DFT results

Crystal & Symmetry & Theory & Remark & Result \\
\hline
ordered PdSi$_{0.75}$Ge$_{0.25}$ & Pm, no. 6 & PET-MAD-S 1.6 (machine-learned potential) & - & shear modulus (Hill average) 60.29 GPa; Young's modulus (Hill average) 158.1 GPa; highest zone-centre vibration of the computed cell 356.6 cm⁻¹; energy of mixing from PdSi and PdGe in the Pnma structure 8.506 meV/atom; Poisson's ratio (Hill average) 0.311; longitudinal speed of sound in a polycrystal 5.245 km/s \\
CoHfNiSi$_2$ & I-4m2, no. 119 & MACE-MPA-0 (machine-learned potential) & - & shear modulus (Hill average) 86.34 GPa; Young's modulus (Hill average) 222.1 GPa; elastic constant C11 265.8 GPa; elastic constant C12 104.9 GPa; elastic constant C13 136.8 GPa; elastic constant C33 273.1 GPa \\
Bi2InSbTe6 & Pm & PET-OMat-S+D3(BJ) (machine-learned potential) & - & shear modulus (Hill average) 16.29 GPa; Young's modulus (Hill average) 43.00 GPa \\
Al$_4$GeO$_8$ & C2/m, no. 12 & rigid-ion Morse (force field) & - & shear modulus (Hill average) 97.64 GPa; Young's modulus (Hill average) 252.1 GPa; Poisson's ratio (Hill average) 0.291; longitudinal speed of sound in a polycrystal 8.968 km/s; transverse speed of sound in a polycrystal 4.870 km/s; elastic Debye temperature 761.8 K \\
In2PAs & Pmn21 & GFN1-xTB (tight binding) & - & shear modulus (Hill average) 19.63 GPa; Young's modulus (Hill average) 53.14 GPa; Poisson's ratio (Hill average) 0.353; Vickers hardness (empirical estimate) 2.965 GPa; longitudinal speed of sound in a polycrystal 4.115 km/s; transverse speed of sound in a polycrystal 1.960 km/s \\
In4AlPAs4 & Imm2 & PET-OMat-S (machine-learned potential) & - & shear modulus (Hill average) 28.76 GPa; Young's modulus (Hill average) 73.12 GPa; highest zone-centre vibration of the computed cell 349.7 cm⁻¹; Poisson's ratio (Hill average) 0.271; Vickers hardness (empirical estimate) 4.343 GPa; longitudinal speed of sound in a polycrystal 4.316 km/s \\
Cd$_4$HgTe$_8$Zn$_3$ & C2, no. 5 & PET-OMat-S (machine-learned potential) & - & shear modulus (Hill average) 16.21 GPa; Young's modulus (Hill average) 42.42 GPa; highest zone-centre vibration of the computed cell 166.0 cm⁻¹; energy of mixing from ZnCdTe2 and HgCdTe2 in the I-42d structure 3.526 meV/atom; Poisson's ratio (Hill average) 0.309; longitudinal speed of sound in a polycrystal 3.191 km/s \\
ordered HfSe$_{1.5}$S$_{0.5}$ & P-3m1, no. 164 & r2SCAN+rVV10 & - & shear modulus (Hill average) 25.05 GPa; Young's modulus (Hill average) 60.98 GPa; elastic constant C11 133.5 GPa; elastic constant C12 26.44 GPa; elastic constant C13 8.48 GPa; elastic constant C33 36.22 GPa \\
Ba$_4$GeO$_{12}$Si$_3$ & P1, no. 1 & MACE-MPA-0 (machine-learned potential) & - & shear modulus (Hill average) 27.69 GPa; Young's modulus (Hill average) 70.57 GPa; highest zone-centre vibration of the computed cell 972.3 cm⁻¹; energy of mixing from BaGeO3 and BaSiO3 in the P212121 structure 1.869 meV/atom; Poisson's ratio (Hill average) 0.274; longitudinal speed of sound in a polycrystal 4.514 km/s \\
ordered InSb$_{0.5}$As$_{0.5}$ & P-4m2, no. 115 & PBE & doubtful & shear modulus (Hill average) 19.84 GPa; Young's modulus (Hill average) 51.40 GPa; Poisson's ratio (Hill average) 0.295; longitudinal speed of sound in a polycrystal 3.586 km/s; transverse speed of sound in a polycrystal 1.933 km/s; elastic Debye temperature 199.6 K \\
LuO$_6$Sc$_2$Y & R3, no. 146 & MACE-MPA-0 (machine-learned potential) & - & shear modulus (Hill average) 75.88 GPa; Young's modulus (Hill average) 195.9 GPa; elastic constant C11 286.0 GPa; elastic constant C12 136.4 GPa; elastic constant C13 93.34 GPa; elastic constant C33 215.6 GPa \\
Al$_2$Ga$_2$GePd & R3m, no. 160 & PET-OMat-S (machine-learned potential) & - & shear modulus (Hill average) 19.30 GPa; Young's modulus (Hill average) 53.07 GPa; elastic constant C11 109.5 GPa; elastic constant C12 70.85 GPa; elastic constant C13 47.79 GPa; elastic constant C33 92.71 GPa \\
Ge$_4$PbSi$_2$Sn & Fmm2, no. 42 & PET-OMAD-S (machine-learned potential) & - & shear modulus (Hill average) 28.46 GPa; Young's modulus (Hill average) 73.17 GPa; highest zone-centre vibration of the computed cell 349.7 cm⁻¹; energy of mixing from SnSiGe2 and PbSiGe2 in the Pmm2 structure 0.394 meV/atom \\
SSe$_3$Tl$_3$V & R3m, no. 160 & MACE-MPA-0 (machine-learned potential) & - & shear modulus (Hill average) 9.24 GPa; Young's modulus (Hill average) 24.53 GPa; highest zone-centre vibration of the computed cell 435.1 cm⁻¹; energy of mixing from Tl3VSe4 and Tl3VS4 in the I-43m structure -3.344 meV/atom; Poisson's ratio (Hill average) 0.327; longitudinal speed of sound in a polycrystal 2.324 km/s \\
Cd$_3$Se$_2$Te$_2$Zn & Cmm2, no. 35 & Stillinger-Weber (force field) & - & shear modulus (Hill average) 25.10 GPa; Young's modulus (Hill average) 64.79 GPa; highest zone-centre vibration of the computed cell 286.2 cm⁻¹; energy of mixing from ZnCd3Te4 and ZnCd3Se4 in the P-43m structure 14.93 meV/atom \\
ordered Cd$_{0.25}$Hg$_{0.75}$Te & P-43m, no. 215 & PET-MAD-S 1.6 (machine-learned potential) & - & shear modulus (Hill average) 8.99 GPa; Young's modulus (Hill average) 25.02 GPa; energy of mixing from HgTe and CdTe in the F-43m structure 0.323 meV/atom; Poisson's ratio (Hill average) 0.391; longitudinal speed of sound in a polycrystal 2.651 km/s; transverse speed of sound in a polycrystal 1.120 km/s \\
ordered Ba$_{0.1}$Sr$_{0.1}$Ca$_{0.8}$ & P4/m, no. 83 & PET-OMat-S (machine-learned potential) & - & shear modulus (Hill average) 6.60 GPa; Young's modulus (Hill average) 17.18 GPa; highest zone-centre vibration of the computed cell 147.6 cm⁻¹; energy of mixing from SrCa4 and BaCa4 in the I4/m structure 0.328 meV/atom \\
CdMgO$_3$Zn & Cm, no. 8 & SevenNet-0 (machine-learned potential) & - & shear modulus (Hill average) 32.94 GPa; Young's modulus (Hill average) 90.02 GPa; highest zone-centre vibration of the computed cell 537.3 cm⁻¹; energy of mixing from MgZn2O3 and MgCd2O3 in the Cm structure -0.193 meV/atom; Poisson's ratio (Hill average) 0.366; longitudinal speed of sound in a polycrystal 5.568 km/s \\
Bi$_2$CdO$_6$ & Pmn2$_1$, no. 31 & PBEsol & - & shear modulus (Hill average) 51.59 GPa; Young's modulus (Hill average) 130.9 GPa; highest zone-centre vibration of the computed cell 616.4 cm⁻¹; Poisson's ratio (Hill average) 0.269; longitudinal speed of sound in a polycrystal 4.482 km/s; transverse speed of sound in a polycrystal 2.520 km/s \\
AlB3P4 & P-43m & PBE & - & shear modulus (Hill average) 104.1 GPa; Young's modulus (Hill average) 246.2 GPa; elastic constant C11 241.9 GPa; elastic constant C12 72.68 GPa; elastic constant C44 119.6 GPa \\
CaMgO$_8$Rh$_4$ & F-43m, no. 216 & PBE & - & shear modulus (Hill average) 40.34 GPa; Young's modulus (Hill average) 111.7 GPa; highest zone-centre vibration of the computed cell 634.1 cm⁻¹; energy of mixing from MgRh2O4 and CaRh2O4 in the Fd-3m structure 14.94 meV/atom; hole mass (harmonic mean over directions) 3.578 m_e \\
ordered ZnTe$_{0.25}$Se$_{0.75}$ & P-43m, no. 215 & Stillinger-Weber (force field) & - & shear modulus (Hill average) 32.85 GPa; Young's modulus (Hill average) 85.56 GPa; highest zone-centre vibration of the computed cell 323.5 cm⁻¹; energy of mixing from ZnTe and ZnSe in the F-43m structure 17.43 meV/atom; Poisson's ratio (Hill average) 0.302; longitudinal speed of sound in a polycrystal 4.657 km/s \\
Cl$_2$Cu$_2$P$_2$W & Fmm2, no. 42 & SevenNet-0+D3(BJ) (machine-learned potential) & - & shear modulus (Hill average) 13.83 GPa; Young's modulus (Hill average) 34.74 GPa; Poisson's ratio (Hill average) 0.256 \\
cadmium tin molybdenum oxide (CdSnMoO6) & P312 & PET-OMat-S (machine-learned potential) & - & shear modulus (Hill average) 36.69 GPa; Young's modulus (Hill average) 98.44 GPa; elastic constant C11 219.4 GPa; elastic constant C12 122.3 GPa; elastic constant C13 58.72 GPa; elastic constant C33 108.2 GPa \\